crystal  symmetry  method  lowest optical-branch frequency at the BZ center (negative for an imaginary mode) [cm^-1]
ordered InTe0.5S0.5  R-3m  PET-OMat-S (machine-learned potential)  15.57